- Al4Sb3As [P-43m], Li on Al's site, an ordered alloy: r2SCAN+rVV10 unpaired-electron count n_unp at a net charge of 0 0.0, unpaired-electron count n_unp at a net charge of -1 1, unpaired-electron count n_unp at a net charge of -2 0.0, local magnetic moment on the Li atom in charge state -1, within its PAW sphere 0.01 μ_B
- wurtzite CdSe [P63mc], interstitial Mn: r2SCAN+rVV10 (remark: a lower state may be missing) unpaired-electron count n_unp at a net charge of +2 5, unpaired-electron count n_unp at a net charge of +1 4, local magnetic moment on the Mn atom in charge state +2, within its PAW sphere 4.41 μ_B, local magnetic moment on the Mn atom in charge state +1, within its PAW sphere 4.02 μ_B
- c-BP, K_B: r2SCAN unpaired-electron count n_unp at a net charge of +1 1, unpaired-electron count n_unp at a net charge of 0 0.0, unpaired-electron count n_unp at a net charge of -1 1, unpaired-electron count n_unp at a net charge of -2 0.0, local magnetic moment on the K atom in charge state +1, within its PAW sphere 0.05 μ_B, local magnetic moment on the K atom in charge state -1, within its PAW sphere 0.01 μ_B
- tetragonal GeO2, Fe_i: r2SCAN (remark: a lower state may be missing) unpaired-electron count n_unp at a net charge of +3 1, unpaired-electron count n_unp at a net charge of +1 1, local magnetic moment on the Fe atom in charge state +3, within its PAW sphere 0.96 μ_B
- zircon (ZrSiO4), Mo_i: r2SCAN (remark: the spin is unsure; a lower state may be missing) unpaired-electron count n_unp at a net charge of +6 0.0, unpaired-electron count n_unp at a net charge of +5 1, unpaired-electron count n_unp at a net charge of +3 3, unpaired-electron count n_unp at a net charge of +2 2, unpaired-electron count n_unp at a net charge of +1 1, unpaired-electron count n_unp at a net charge of 0 0.0
- orthorhombic Sb2Se3, Cu_Sb, on the 4c site with 5 Se neighbours at a mean 2.84 Å: r2SCAN+rVV10 (remark: the spin is unsure) unpaired-electron count n_unp at a net charge of +2 0.0, unpaired-electron count n_unp at a net charge of 0 0.0, unpaired-electron count n_unp at a net charge of -1 1, unpaired-electron count n_unp at a net charge of -2 0.0
- Si2CN4 [Aea2, No. 41], Ta_Si: r2SCAN (remark: the spin is unsure) unpaired-electron count n_unp at a net charge of +1 0.0, unpaired-electron count n_unp at a net charge of 0 1, unpaired-electron count n_unp at a net charge of -1 0.0, unpaired-electron count n_unp at a net charge of -2 1, unpaired-electron count n_unp at a net charge of -3 0.0, local magnetic moment on the Ta atom in charge state 0, within its PAW sphere 0.64 μ_B
- cubic BAs, Ar_i: r2SCAN (remark: the spin is unsure; a lower state may be missing) unpaired-electron count n_unp at a net charge of +1 1, unpaired-electron count n_unp at a net charge of 0 0.0, local magnetic moment on the Ar atom in charge state +1, within its PAW sphere 0.04 μ_B
- MgZn7Se8 [F-43m], Ni on Zn's site, an ordered alloy, on the 24g site with 4 Se neighbours at a mean 2.46 Å: r2SCAN unpaired-electron count n_unp at a net charge of +1 3, unpaired-electron count n_unp at a net charge of 0 2, unpaired-electron count n_unp at a net charge of -1 1, local magnetic moment on the Ni atom in charge state +1, within its PAW sphere 1.49 μ_B, local magnetic moment on the Ni atom in charge state 0, within its PAW sphere 1.44 μ_B, local magnetic moment on the Ni atom in charge state -1, within its PAW sphere 0.90 μ_B
- Al2SbAs [P-4m2, No. 115], Sn_Sb, an ordered alloy: r2SCAN+rVV10 (remark: the spin is unsure) unpaired-electron count n_unp at a net charge of 0 1, unpaired-electron count n_unp at a net charge of -1 0.0, local magnetic moment on the Sn atom in charge state 0, within its PAW sphere 0.19 μ_B
- Zn4SeS3 [P-43m], Ba on Zn's site, an ordered alloy: r2SCAN unpaired-electron count n_unp at a net charge of +1 1, unpaired-electron count n_unp at a net charge of 0 0.0
- AlGa7As8 [F-43m, No. 216], Cr_Ga, an ordered alloy, on the 4a site with 4 As neighbours at a mean 2.46 Å: r2SCAN unpaired-electron count n_unp at a net charge of +1 2, unpaired-electron count n_unp at a net charge of 0 3, unpaired-electron count n_unp at a net charge of -1 4, local magnetic moment on the Cr atom in charge state +1, within its PAW sphere 2.62 μ_B, local magnetic moment on the Cr atom in charge state 0, within its PAW sphere 2.97 μ_B, local magnetic moment on the Cr atom in charge state -1, within its PAW sphere 3.25 μ_B